DFT results

At the HSE06 level, heazlewoodite-type nickel subselenide (r2SCAN-relaxed structure) shows a mean Fermi velocity of 5.49 ×10⁵ m/s.
According to r2SCAN, an O atom (bonded to 3 Ga; 3.20 Å from the defect) at interstitial H (charge +1; as a hydroxyl; nearest metals Zn at 2.3 Å, Zn at 2.5 Å, In at 2.7 Å, Ga at 2.9 Å and Ga at 3.0 Å) in a-In–Ga–Zn–O with cation ratio In:Ga:Zn = 2:2:1 (remark: not checked against measurements; a learned potential made the glass; includes a lasting rearrangement of the glass; without the cell's charged background, about 0.2 eV higher per unit of positive charge; with the core hole its sign may differ) has an initial-state O 1s binding-energy shift (relative to its element's mean in the defect-free film) of 0.77 eV and an initial-state O 1s binding-energy shift (relative to the same atom without the defect) of 0.22 eV.
According to PBEsol (partly with r2SCAN force constants) + T-matrix and Boltzmann transport, the point defect Ca_{Si} in 4H-carborundum (space group No. 186) (polytype 4H, cubic (k) Si site, charge state -2, N_def = 1E20 cm^-3, temperature 300 K, RTA solution, carrier scattering of phonons omitted) (remark: the same calculation in r2SCAN missed its lab check on dopants that give free carriers; the defect's scattering is probably a little low; from a small supercell, whose images affect the defect strongly) has a phonon frequency (below which 50% of the heat is carried) of 2.6 THz and a phonon mean free path (below which 50% of the heat is carried) of 1400 nm.
At the r2SCAN level, interstitial Al in Ni5Al3 (space group Cmmm) (having pushed one Ni off its site, with the a axis shorter than b) (remark: may depend on the cell's size) shows a relaxation volume (192-site supercell) of 23.4 Å³ and a distance from the defect atom to the nearest Ni atom of 2.49 Å.
At the r2SCAN+rVV10 level, HBr-adsorbed α-quartz SiO2(0001) (1.4 molecules/nm², initially bare with Si–O–Si termination) (lateral cell area of 1.44 nm²) (remark: a rebuilt layer, which a real surface needn't reach; from a provisional projection) shows a mean H-O ICOHP (added H bonded to 1 O) of -9.62 eV and a mean H-O bond order ICOBI (added H bonded to 1 O) of 0.72.
At the r2SCAN level, F_{i} diffusion in Ag (metallic silver) (space group No. 225) (at the top of the highest barrier on the 3D diffusion pathway, 4 Ag neighboring F) shows a Bader charge of F of -0.74 e and a Bader volume of F of 9.9 Å³.
According to HSE06//r2SCAN+rVV10, the removal of one surface atom as CO2(g) on O/diamond(100), coverage 7.9 O nm⁻², adsorbed on the clean 2×1 reconstruction with symmetric dimers (lateral cell area of 1.01 nm²) (remark: not checked against measurements; a rebuilt layer, which a real surface needn't reach; an upper bound; r2SCAN+rVV10's magnetism here may be an artefact) has a removal energy (at the easiest site found, with any ligands taken from the surface) of 2.96 eV.
At the rev-vdW-DF2 level, the bond scission of adsorbed AlI3 that gives AlI2* and I* on molybdenum (111) (remark: it probably has a faster way to split) shows a Al-I distance in the transition state (breaking bond) of 3.67 Å, a magnitude of the transition state's imaginary frequency (rigid slab) of 30 cm-1, a net Bader charge on the adsorbate in the transition state of -0.49 e and a zero-point correction to the forward barrier of 0.00 eV.